First-principles data

## interstitially incorporated O₂ molecule in underdense amorphous InGaZnO₄ (density 5.24 g cm⁻³), mean over near-void sites
HSE06 + transition-state theory with r2SCAN prefactors results
remark: a learned potential made the glass; not checked against measurements; only 4 of 8 sites gave a value; it may sooner change its charge at most sites; a lower hop is often missed; one hop doesn't show how mobile it is
common logarithm of the O₂ jump rate over the lowest barrier, per second, 100 °C, charge state 0: -16.7
common logarithm of the O₂ jump rate over the lowest barrier, per second, 250 °C, charge state 0: -8.8
common logarithm of the O₂ jump rate over the lowest barrier, per second, 400 °C, charge state 0: -4.5